DFT results

Task: estimate the r²SCAN result for C2Hf4PSn (P-6m2, hexagonal).
Answer: D(EF) 0.22 per eV per atom

Task: estimate the r²SCAN result for LaTiAs2 (R-3m).
Answer: D(EF) 0.46 per eV per atom

Q: What does r²SCAN give for RuS8V4 (P63/mmc, hexagonal)?
A: The D(EF) is 0.24 per eV per atom.

Q: What does r²SCAN give for Ir2Ni2W3 (Cmmm, orthorhombic)?
A: The D(EF) is 0.55 per eV per atom.

Q: What does r²SCAN give for Ga5MgPd (P4/mmm, tetragonal)?
A: The D(EF) is 0.31 per eV per atom.

Task: estimate the r²SCAN result for Cu3Sc (Pmmn, orthorhombic).
Answer: D(EF) 0.42 per eV per atom

Q: What does r²SCAN give for Ca2NSn (Cmcm, orthorhombic)?
A: The D(EF) is 0.16 per eV per atom.

Task: estimate the r²SCAN result for NbZn3Al3 (R-3m).
Answer: D(EF) 0.22 per eV per atom